| Formula | Space group | Method | Result |
|---|---|---|---|
| rhombohedral TlIn2AcBr6 | R3 | r²SCAN+rVV10 | 6s orbital population per Tl atom (occupied states) 1.9; centre of gravity of the occupied Tl 6s states with respect to the top of the valence band -3.98 eV; 6p orbital population per Tl atom (occupied states) 0.8; 5s orbital population per In atom (occupied states) 1.9; centre of gravity of the occupied In 5s states with respect to the top of the valence band -2.23 eV; 5p orbital population per In atom (occupied states) 0.9 |
| Rb2Hg2SnI4 | I4/mmm | r²SCAN+rVV10 | 4p orbital population per Rb atom (occupied states) 6.0; band center ε_4p − E_F of occupied Rb states -11.85 eV; 5d orbital population per Hg atom (occupied states) 10; band center ε_5d − E_F of occupied Hg states -6.72 eV; 5s orbital population per Sn atom (occupied states) 1.9; band center ε_5s − E_F of occupied Sn states -6.50 eV |
| ZnFe2V3O11 | P-1 | r²SCAN+U | 2p orbital population per O atom (occupied states) 4.9; centre of gravity of the occupied O 2p states with respect to the top of the valence band -4.17 eV |
| monoclinic Sr2YWO6 | C2/m | r²SCAN+U | 4d orbital population per Y atom (occupied states) 1.3; centre of gravity of the occupied Y 4d states with respect to the top of the valence band -4.61 eV; 5d orbital population per W atom (occupied states) 3.2; centre of gravity of the occupied W 5d states with respect to the top of the valence band -5.30 eV; 2p orbital population per O atom (occupied states) 5.1; centre of gravity of the occupied O 2p states with respect to the top of the valence band -4.09 eV |
| hexagonal La2Pt7Ga12 | P-6 | DFT (r2SCAN) | 5d orbital population per La atom (occupied states) 2.1; band center ε_5d − E_F of occupied La states -3.06 eV; 4f orbital population per La atom (occupied states) 0.2; band center ε_4f − E_F of occupied La states -2.08 eV; 5d orbital population per Pt atom (occupied states) 8.9; band center ε_5d − E_F of occupied Pt states -4.04 eV |
| orthorhombic SbO(AsO4) | P2_12_12_1 | DFT (r2SCAN) | 5s orbital population per Sb atom (occupied states) 0.7; centre of gravity of the occupied Sb 5s states with respect to the top of the valence band -8.63 eV; 5p orbital population per Sb atom (occupied states) 1.1; centre of gravity of the occupied Sb 5p states with respect to the top of the valence band -5.21 eV; 4s orbital population per As atom (occupied states) 0.5; centre of gravity of the occupied As 4s states with respect to the top of the valence band -9.15 eV |
| rhombohedral Sr4NiRe2O12 | R-3m | r²SCAN+U | 3d orbital population per Ni atom (occupied states) 8.1; centre of gravity of the occupied Ni 3d states with respect to the top of the valence band -2.28 eV; 5d orbital population per Re atom (occupied states) 3.8; centre of gravity of the occupied Re 5d states with respect to the top of the valence band -5.24 eV; 2p orbital population per O atom (occupied states) 5.0; centre of gravity of the occupied O 2p states with respect to the top of the valence band -2.45 eV |
| monoclinic Ca2Ga3Sn | Cm | DFT (r2SCAN) | 5p orbital population per Sn atom (occupied states) 3.1; band center ε_5p − E_F of occupied Sn states -2.90 eV |
| hexagonal Pu3PtIn3Ge2 | P-62m | DFT (r2SCAN) | 4p orbital population per Ge atom (occupied states) 2.7; band center ε_4p − E_F of occupied Ge states -2.69 eV |
| orthorhombic BiInSe3 | Cmc2_1 | r²SCAN+rVV10 | 6s orbital population per Bi atom (occupied states) 1.9; centre of gravity of the occupied Bi 6s states with respect to the top of the valence band -10.09 eV; 6p orbital population per Bi atom (occupied states) 2.3; 5s orbital population per In atom (occupied states) 1.0; centre of gravity of the occupied In 5s states with respect to the top of the valence band -5.67 eV; 5p orbital population per In atom (occupied states) 1.6 |
| Y4ScSe4 | I4/m | DFT (r2SCAN) | 4d orbital population per Y atom (occupied states) 2.2; 3d orbital population per Sc atom (occupied states) 1.9; band center ε_3d − E_F of occupied Sc states -1.99 eV; 4p orbital population per Se atom (occupied states) 4.6; band center ε_4p − E_F of occupied Se states -5.11 eV |
| orthorhombic K2BaHgAs2 | Pmc2_1 | r²SCAN+rVV10 | 4s orbital population per As atom (occupied states) 1.8; band center ε_4s − E_F of occupied As states -9.87 eV; 4p orbital population per As atom (occupied states) 4.7; band center ε_4p − E_F of occupied As states -1.44 eV |
| K2PtIn2O6 | C2/m | DFT (r2SCAN) | 3p orbital population per K atom (occupied states) 5.9; centre of gravity of the occupied K 3p states with respect to the top of the valence band -12.86 eV; 5d orbital population per Pt atom (occupied states) 7.6; centre of gravity of the occupied Pt 5d states with respect to the top of the valence band -3.20 eV; 5s orbital population per In atom (occupied states) 0.6; centre of gravity of the occupied In 5s states with respect to the top of the valence band -4.82 eV |
| tetragonal RhPd2Al3 | P4/mmm | DFT (r2SCAN) | 4d orbital population per Rh atom (occupied states) 8.5; band center ε_4d − E_F of occupied Rh states -3.49 eV; 4d orbital population per Pd atom (occupied states) 9.4; band center ε_4d − E_F of occupied Pd states -4.20 eV; 3p orbital population per Al atom (occupied states) 2.1; band center ε_3p − E_F of occupied Al states -4.53 eV |
| monoclinic SrMg3Ag | P2_1/m | DFT (r2SCAN) | 4d orbital population per Ag atom (occupied states) 9.9; band center ε_4d − E_F of occupied Ag states -5.24 eV |
| monoclinic La5YN6 | C2/m | DFT (r2SCAN) | 5d orbital population per La atom (occupied states) 1.5; centre of gravity of the occupied La 5d states with respect to the top of the valence band -1.69 eV; 4f orbital population per La atom (occupied states) 0.2; centre of gravity of the occupied La 4f states with respect to the top of the valence band -1.16 eV; 4d orbital population per Y atom (occupied states) 1.4; centre of gravity of the occupied Y 4d states with respect to the top of the valence band -1.54 eV |
| tetragonal La2CoNi3Si4 | P-4m2 | DFT (r2SCAN) | 3d orbital population per Ni atom (occupied states) 8.9; band center ε_3d − E_F of occupied Ni states -2.25 eV; 3p orbital population per Si atom (occupied states) 3.0; band center ε_3p − E_F of occupied Si states -3.23 eV |
| trigonal MnNiSb2 | P-3m1 | DFT (r2SCAN) | 3d orbital population per Mn atom (occupied states) 5.6; band center ε_3d − E_F of occupied Mn states -3.46 eV; 3d orbital population per Ni atom (occupied states) 8.9; band center ε_3d − E_F of occupied Ni states -2.37 eV; 5s orbital population per Sb atom (occupied states) 1.7; band center ε_5s − E_F of occupied Sb states -9.92 eV |
| Y2PdO4 | Pbca | DFT (r2SCAN) | 4d orbital population per Y atom (occupied states) 1.2; centre of gravity of the occupied Y 4d states with respect to the top of the valence band -2.92 eV; 4d orbital population per Pd atom (occupied states) 8.6; centre of gravity of the occupied Pd 4d states with respect to the top of the valence band -2.28 eV; 2p orbital population per O atom (occupied states) 4.9; centre of gravity of the occupied O 2p states with respect to the top of the valence band -2.63 eV |
| cubic Ra2CaRuO6 | Fm-3m | DFT (r2SCAN) | 4d orbital population per Ru atom (occupied states) 5.4; band center ε_4d − E_F of occupied Ru states -4.76 eV; 2p orbital population per O atom (occupied states) 5.1; band center ε_2p − E_F of occupied O states -2.50 eV |
| NaAg4Br6 | Amm2 | r²SCAN+rVV10 | 4d orbital population per Ag atom (occupied states) 9.8; band center ε_4d − E_F of occupied Ag states -2.83 eV; 4p orbital population per Br atom (occupied states) 5.5; band center ε_4p − E_F of occupied Br states -2.66 eV |
| ScPdIn5 | P4/mmm | DFT (r2SCAN) | 5p orbital population per In atom (occupied states) 2.0; band center ε_5p − E_F of occupied In states -3.64 eV |
| monoclinic SbTe2Se6 | C2/m | r²SCAN+rVV10 | 4p orbital population per Se atom (occupied states) 4.4; band center ε_4p − E_F of occupied Se states -2.75 eV |
| cubic NbMnIrGa | F-43m | DFT (r2SCAN) | 4d orbital population per Nb atom (occupied states) 4.3; band center ε_4d − E_F of occupied Nb states -3.32 eV; 3d orbital population per Mn atom (occupied states) 5.7; band center ε_3d − E_F of occupied Mn states -2.72 eV; 5d orbital population per Ir atom (occupied states) 7.9; band center ε_5d − E_F of occupied Ir states -3.90 eV |
| Ti2Co2In | Cmmm | DFT (r2SCAN) | 5p orbital population per In atom (occupied states) 2.5; band center ε_5p − E_F of occupied In states -2.88 eV |
| triclinic C13H9NO4 | P-1 | r²SCAN+rVV10 | 2p orbital population per C atom (occupied states) 2.6; centre of gravity of the occupied C 2p states with respect to the top of the valence band -5.79 eV; 1s orbital population per H atom (occupied states) 0.7; centre of gravity of the occupied H 1s states with respect to the top of the valence band -6.49 eV; 2p orbital population per O atom (occupied states) 4.2; centre of gravity of the occupied O 2p states with respect to the top of the valence band -5.17 eV |
| Ho3Cu4Sn4 | C2/m | DFT (r2SCAN) | 5d orbital population per Ho atom (occupied states) 2.3; band center ε_5d − E_F of occupied Ho states -2.46 eV; 3d orbital population per Cu atom (occupied states) 9.7; band center ε_3d − E_F of occupied Cu states -3.23 eV; 5s orbital population per Sn atom (occupied states) 1.4; band center ε_5s − E_F of occupied Sn states -7.96 eV |
| tetragonal SrLaRu2Si2 | P4mm | DFT (r2SCAN) | 5d orbital population per La atom (occupied states) 2.2; band center ε_5d − E_F of occupied La states -2.26 eV; 4f orbital population per La atom (occupied states) 0.2; band center ε_4f − E_F of occupied La states -1.94 eV; 4d orbital population per Ru atom (occupied states) 7.5; band center ε_4d − E_F of occupied Ru states -2.64 eV |
| Co2Al | Cmmm | DFT (r2SCAN) | 3d orbital population per Co atom (occupied states) 7.8; band center ε_3d − E_F of occupied Co states -2.57 eV; 3p orbital population per Al atom (occupied states) 2.5; band center ε_3p − E_F of occupied Al states -4.27 eV |
| La3AuZn | Cmcm | DFT (r2SCAN) | 5d orbital population per La atom (occupied states) 2.4; band center ε_5d − E_F of occupied La states -1.61 eV; 4f orbital population per La atom (occupied states) 0.2; band center ε_4f − E_F of occupied La states -1.26 eV; 5d orbital population per Au atom (occupied states) 9.5; band center ε_5d − E_F of occupied Au states -4.86 eV |
| monoclinic Na2HfTe3 | C2/m | r²SCAN+rVV10 | 5d orbital population per Hf atom (occupied states) 2.7; 5s orbital population per Te atom (occupied states) 1.8; centre of gravity of the occupied Te 5s states with respect to the top of the valence band -10.58 eV; 5p orbital population per Te atom (occupied states) 4.8; centre of gravity of the occupied Te 5p states with respect to the top of the valence band -2.11 eV |
| K2Cu5Te5 | Cmcm | r²SCAN+rVV10 | 3p orbital population per K atom (occupied states) 6.0; band center ε_3p − E_F of occupied K states -14.73 eV; 3d orbital population per Cu atom (occupied states) 9.8; band center ε_3d − E_F of occupied Cu states -2.72 eV; 5s orbital population per Te atom (occupied states) 1.8; band center ε_5s − E_F of occupied Te states -11.61 eV |